Computed values

monoclinic C6 Cr1 Ti3 V2 in C2/m, Hf_Ti (site 1 of 2), 1 of 6 replaced
functional: r2SCAN meta-GGA
remark: doubtful: it includes the strain energy of another functional's geometry
substitution energy: -0.3 eV

monoclinic Al4 Ta1 Ti3 in C2/m
functional: HSE06 hybrid DFT
DOS near EF (about ±0.4 eV): 0.506 states/eV per atom